Calculated properties

crystal & symmetry & theory & peak center of the strongest Raman line [cm⁻¹] & area percentage of the strongest Raman peak & scattering efficiency of the strongest Raman-active phonon [×10⁻⁹ per cm per sr] & Raman scattering efficiency dS/dΩ summed over all modes [×10⁻⁹ per cm per sr] & directionally averaged high-frequency permittivity \\
\hline
BaZnO2 & Pna21 & r2SCAN & 58 & 10 & 51 & 500 & 3.90 \\